orthorhombic KNiPu2S4 in Cmcm, #63 / r2SCAN / average volume per atom: 23.5 A^3/atom